{"formula": "O dangling bond (backed by one Si) with added H near the interface of SiO2 on Si(111)", "case": "4.2 angstroms inside the SiO2 (amorphous) from interface 1", "xc": "HSE06", "remark": "one site in one model; the defect moves or rebonds away from this site; a lower structure may be missing; this method missed its lab check", "binding energy (positive if bound) relative to interstitial H 5.3 Å into the amorphous SiO2 (Fermi level at the VBM of Si) [eV]": 1.13, "binding energy (positive if bound) relative to interstitial H 5.3 Å into the amorphous SiO2 (Fermi level at mid-gap of Si) [eV]": 2.26, "binding energy (positive if bound) relative to interstitial H 5.3 Å into the amorphous SiO2 (Fermi level at the CBM of Si) [eV]": 3.37}